First-principles data

According to PBEsol at r2SCAN's lattice, a F–Mg defect pair (F$_{\mathrm{C}}$–Mg$_{\mathrm{Si}}$) in 4H-silicon carbide (4H, q = +1, Cs symmetry) (remark: may depend on the cell's size and k-points) has an average Mg–C bond length over 3 bonds to the defect Mg of 2.059 Å and a shortest F–Si bond length at the defect of 1.977 Å.